Computed values

Compound	Symmetry	System	Functional	Remark	CQ(¹⁴N) [MHz]	Quadrupole asymmetry parameter
h-BN	P63/mmc, hexagonal	complex formed by the B vacancy and C substituting for B, at the measured lattice, charge 0, spin 1, about Cs symmetry, nucleus: N with 3 B at 1.44 to 1.46 Å, 2.39 Å from the atom with the most spin	HSE06	not fully relaxed; the sign means little, as η is near 1	0.34	0.93